First-principles data

With r2SCAN, we obtain for silicon on the antimony sublattice at the Ga-core 90° Shockley partial dislocation in cubic gallium(III) antimonide (space group F-43m) (Burgers vector 1/6⟨112⟩, line along ⟨110⟩, glide plane (111), core structure: glide set, with the double-period reconstruction, one defect per 17.3 Å of line) a Si nearest-neighbour distance at the dislocation core (q = -1) of 2.38 Å, a Löwdin Q(Si), core site, charge state -1 of -0.02 e, a distance from the dislocation core center to the most stable site, q = -1 of 4.6 Å and an excess Voronoi cell volume in the defect-free core at its preferred segregation site (charge state -1) of -3.3 %.